Simulation summary

## Ti2Nb3Ni5 (#123)
PET-OMat-S (machine-learned potential) results
Hill shear modulus: 40.05 GPa
VRH Young's modulus: 111.5 GPa
c11: 196.4 GPa
c12: 147.6 GPa
c13: 161.3 GPa
c33: 209.9 GPa

## LaNi3PtIn6 (#38)
SevenNet-0 (machine-learned potential) results
Hill shear modulus: 17.66 GPa
VRH Young's modulus: 49.80 GPa
VRH Poisson's ratio: 0.410
isotropic aggregate VP: 3.558 km/s
isotropic aggregate VS: 1.391 km/s
elastic Debye temperature θD: 173.4 K

## YSc2AlN4 (Pmmm)
PET-OMat-S (machine-learned potential) results
Hill shear modulus: 128.0 GPa
VRH Young's modulus: 313.7 GPa
VRH Poisson's ratio: 0.225
isotropic aggregate VP: 8.798 km/s
isotropic aggregate VS: 5.239 km/s
elastic Debye temperature θD: 761.6 K

## CdHgZn2Se4 (Pm)
DFT-PBEsol results
Hill shear modulus: 20.39 GPa
VRH Young's modulus: 54.68 GPa
VRH Poisson's ratio: 0.341
isotropic aggregate VP: 3.678 km/s
isotropic aggregate VS: 1.808 km/s

## ZrNb3Fe (#160)
PET-OMat-S (machine-learned potential) results
Hill shear modulus: 36.07 GPa
VRH Young's modulus: 99.69 GPa
c11: 185.4 GPa
c12: 117.8 GPa
c13: 120.3 GPa
c33: 181.0 GPa

## gallium arsenide (GaAs) (#194)
GFN1-xTB (tight binding) results
Hill shear modulus: 17.49 GPa
VRH Young's modulus: 48.18 GPa
c11: 84.06 GPa
c12: 57.88 GPa
c13: 45.52 GPa
c33: 126.1 GPa
experiment: GaAs (F-43m): shear modulus 46.6 GPa; GaAs (zincblende, F-43m): Young's modulus 120 GPa

## Ti4PtGa (#97)
PET-OMAD-S (machine-learned potential) results
Hill shear modulus: 16.30 GPa
VRH Young's modulus: 46.97 GPa
c11: 147.0 GPa
c12: 142.8 GPa
c13: 105.0 GPa
c33: 198.1 GPa

## Mg3Y3RhCuZn (#190)
PET-OMat-S (machine-learned potential) results
Hill shear modulus: 23.85 GPa
VRH Young's modulus: 63.31 GPa
largest normal-mode wavenumber at the simulation cell's Brillouin-zone center: 270.2 cm⁻¹
configurational energy (P-6 ordering taken as zero): 26.86 meV atom⁻¹
VRH Poisson's ratio: 0.327
isotropic aggregate VP: 4.359 km/s

## Rb2InBiCl6 (#146)
MACE-MPA-0 (machine-learned potential) results
Hill shear modulus: 5.49 GPa
VRH Young's modulus: 14.73 GPa
c11: 26.22 GPa
c12: 15.11 GPa
c13: 12.56 GPa
c33: 15.09 GPa

## MgCu2Zn3Si2 (#156)
PET-OMat-S (machine-learned potential) results
Hill shear modulus: 12.17 GPa
VRH Young's modulus: 34.45 GPa
c11: 140.8 GPa
c12: 79.96 GPa
c13: 50.45 GPa
c33: 58.82 GPa

## Cs2PtSb2 (#63)
DFT-PBEsol results
Hill shear modulus: 6.88 GPa
VRH Young's modulus: 18.03 GPa
VRH Poisson's ratio: 0.310
isotropic aggregate VP: 2.014 km/s
isotropic aggregate VS: 1.058 km/s

## InTa3Bi5 (#191)
PET-OMat-S (machine-learned potential) results
Hill shear modulus: 13.41 GPa
VRH Young's modulus: 35.59 GPa
c11: 119.6 GPa
c12: 60.92 GPa
c13: 17.21 GPa
c33: 18.60 GPa